With transition-state theory on r2SCAN+rVV10, we obtain for bis(ethylcyclopentadienyl)ruthenium adsorbed on a full inhibitor layer of hexamethyldisilazane (bound by SiMe3(NHSiMe3) + H* → SiC3H9* + SiC3H11N; 2.8 per nm²), less one molecule per cell, on amorphous SiO2 with 4.1 OH per nm² (1.45 nm² cell, gas at 10 Pa) (remark: not checked against measurements; one patch of a glass that a learned potential made; the slab has a lower form; with estimated vibrations) a log10 of the equilibrium fractional coverage by the intact molecule at 250 °C, ignoring reactions of -8.0.

Calculations on tricarbonyl(cycloheptatriene)molybdenum adsorbed on a full inhibitor layer of acetic acid (bound by AcOH → C2H3O2* + ½ H2; 7.4 per nm²) on bare tungsten(110) (lateral cell area 1.48 nm², under 10 Pa of gas) with transition-state theory on rev-vdW-DF2//r2SCAN+rVV10 (remark: not checked against measurements; with estimated vibrations) yield a log10 of the equilibrium fractional coverage by the intact molecule at 250 °C, ignoring reactions of -9.4.

With transition-state theory on r2SCAN+rVV10, we obtain for H2O adsorbed on a full inhibitor layer of acetylacetone (enol) (bound by Hacac → C5H7O2* + ½ H2; 2.5 per nm²) on bare Ru(0001) (1.57 nm² cell, gas at 10 Pa) (remark: this method missed its lab check on layers' densities and losses) a log10 of the equilibrium fractional coverage by the intact molecule at 250 °C, ignoring reactions of -6.8.

Calculations on tris(acetylacetonato)ruthenium adsorbed on a full inhibitor layer of acetic acid (bound by AcOH + NH2* → C2H3O2* + NH3; 4.3 per nm²) on a-Si3N4 with an areal density of 4.3 per nm² for NH2 and 4.3 per nm² for NH (lateral cell area 1.16 nm², under 10 Pa of gas) with transition-state theory on rev-vdW-DF2//r2SCAN+rVV10 (remark: not checked against measurements; crowded by its periodic images; one patch of a glass that a learned potential made; the slab has a lower form; with estimated vibrations) yield a log10 of the equilibrium fractional coverage by the intact molecule at 250 °C, ignoring reactions of -7.9.